Computed values

Q: What does HSE06 hybrid DFT give for the Ti$_3$Pd$_4$In$_2$(10$\bar{1}$0) surface in P$\bar{3}$m1, No. 164 (11.5 Å film)?
A: The net spin moment is 0.3 Bohr magnetons per atom.